W2Re3S6Se4 in Cm, at 8 GPa; r²SCAN+D3(BJ); longest center-to-vertex distance in the Se coordination polyhedron 2.567 Å; change in cell volume -10.41 %
CuZnAs in P63mc; revTPSS (remark: doubtful: it includes the strain energy of another functional's geometry); heat of formation 0.04 eV per atom
SC16 GaAs, biaxially strained by +1.6% in the (001) plane; HSE; energy relative to the unstrained structure 4.771 meV/atom; mean in-plane stress σ∥ (positive = tensile) 2.239 GPa
SrMgSn2Se4 in Cmmm; PET-OMAD-S (machine-learned potential); V/N 25.6 Å^3/atom
MoGa2SbO8 in Cmmm; HSE (remark: not the ground state); calculated energy band gap 2.19 eV
V7Ru in Im-3m; MACE-MPA-0 (machine-learned potential) (remark: without LO-TO splitting); highest Γ-point phonon frequency 268 cm^-1
Li3GdSb2 in P-3m1; HSE; calculated energy band gap 0.00 eV
Mg2PbHg4S7 in R3m; GGA-PBEsol (remark: doubtful: the gap is so narrow that the bands may be inverted); hole eff. mass (directional harmonic avg.) 0.164 m_0
Ni9ZnSb2 in P4/mmm; r²SCAN; DOS near EF (about ±0.4 eV) 0.583 states/eV per atom; DOS spin polarization near EF -18.93 %; maximum site-projected spin moment 0.526 Bohr magnetons
Cd4MgSTe4 in R3m; AM05; calculated energy band gap 0.41 eV
BiAgSeTe in R-3m; r²SCAN; hole eff. mass (directional harmonic avg.) 0.443 m_0
AlBN2 in P-4m2, biaxially strained by -3% in the (110) plane; GGA-PBEsol; εs 9.4
Rh3Cu2 in R-3m; HSE (remark: without LO-TO splitting); highest Γ-point phonon frequency 244 cm^-1
Pb4Zn3Se7 in R3m; rMS-RPBEl (remark: doubtful: it includes the strain energy of another functional's geometry); heat of formation -0.33 eV per atom
C4H6O in C2/c; HSE06+D3(BJ); lowest zone-center optical phonon frequency (negative if imaginary) 41.47 cm^-1
RbAlSe2O8 in P-3m1; mBJ (remark: doubtful); hole eff. mass (directional harmonic avg.) 2.788 m_0